First-principles data

When YCuOSe (space group P4/nmm) is calculated with r²SCAN, the root-mean-square displacement of Y along one axis at 0 K is 0.037 Å, the root-mean-square displacement of Cu along one axis at 0 K is 0.058 Å, the root-mean-square displacement of O along one axis at 0 K is 0.053 Å and the root-mean-square displacement of Se along one axis at 0 K is 0.043 Å.
When AuIn3O6 (space group P-1) is calculated with r²SCAN, the root-mean-square displacement of Au along one axis at 0 K is 0.027 Å, the root-mean-square displacement of In along one axis at 0 K is 0.033 Å and the root-mean-square displacement of O along one axis at 0 K is 0.054 Å.
We ran r²SCAN on orthorhombic CdGeN<sub>2</sub> (space group Pna2<sub>1</sub>) and found that its root-mean-square displacement of Cd along one axis at 0 K is 0.037 Å, its root-mean-square displacement of Ge along one axis at 0 K is 0.033 Å and its root-mean-square displacement of N along one axis at 0 K is 0.051 Å.
We ran r²SCAN+U on tetragonal MgInVO<sub>4</sub> (space group P4<sub>1</sub>22) and found that its root-mean-square displacement of Mg along one axis at 0 K is 0.049 Å, its root-mean-square displacement of In along one axis at 0 K is 0.033 Å, its root-mean-square displacement of V along one axis at 0 K is 0.037 Å and its root-mean-square displacement of O along one axis at 0 K is 0.053 Å.
We ran r²SCAN on orthorhombic ZrNbO<sub>4</sub>F (space group P222<sub>1</sub>) and found that its root-mean-square displacement of Zr along one axis at 0 K is 0.034 Å, its root-mean-square displacement of Nb along one axis at 0 K is 0.033 Å, its root-mean-square displacement of O along one axis at 0 K is 0.061 Å and its root-mean-square displacement of F along one axis at 0 K is 0.068 Å.
When tetragonal BaNd<sub>2</sub>PdO<sub>5</sub> (space group P4/mbm) is calculated with r²SCAN, the root-mean-square displacement of Ba along one axis at 0 K is 0.039 Å, the root-mean-square displacement of Nd along one axis at 0 K is 0.031 Å, the root-mean-square displacement of Pd along one axis at 0 K is 0.032 Å and the root-mean-square displacement of O along one axis at 0 K is 0.061 Å.
When orthorhombic MgTa<sub>2</sub>O<sub>6</sub> (space group Pbcn) is calculated with r²SCAN, the root-mean-square displacement of Mg along one axis at 0 K is 0.050 Å, the root-mean-square displacement of Ta along one axis at 0 K is 0.027 Å and the root-mean-square displacement of O along one axis at 0 K is 0.053 Å.
We ran r²SCAN on trigonal BiGeSbO<sub>6</sub> (space group P312) and found that its root-mean-square displacement of Bi along one axis at 0 K is 0.032 Å, its root-mean-square displacement of Ge along one axis at 0 K is 0.034 Å, its root-mean-square displacement of Sb along one axis at 0 K is 0.029 Å and its root-mean-square displacement of O along one axis at 0 K is 0.055 Å.
When monoclinic Gd<sub>2</sub>SiO<sub>5</sub> (space group C2/c) is calculated with r²SCAN, the root-mean-square displacement of Gd along one axis at 0 K is 0.032 Å, the root-mean-square displacement of Si along one axis at 0 K is 0.040 Å and the root-mean-square displacement of O along one axis at 0 K is 0.058 Å.
We ran r²SCAN on rhombohedral RbLaO<sub>2</sub> (space group R-3m) and found that its root-mean-square displacement of Rb along one axis at 0 K is 0.051 Å, its root-mean-square displacement of La along one axis at 0 K is 0.034 Å and its root-mean-square displacement of O along one axis at 0 K is 0.064 Å.
We ran r²SCAN on orthorhombic RuSb (space group Pnma) and found that its root-mean-square displacement of Ru along one axis at 0 K is 0.036 Å and its root-mean-square displacement of Sb along one axis at 0 K is 0.034 Å.
When orthorhombic Sr<sub>2</sub>ZnScO<sub>5</sub> (space group Cmc2<sub>1</sub>) is calculated with r²SCAN, the root-mean-square displacement of Sr along one axis at 0 K is 0.040 Å, the root-mean-square displacement of Zn along one axis at 0 K is 0.044 Å, the root-mean-square displacement of Sc along one axis at 0 K is 0.045 Å and the root-mean-square displacement of O along one axis at 0 K is 0.059 Å.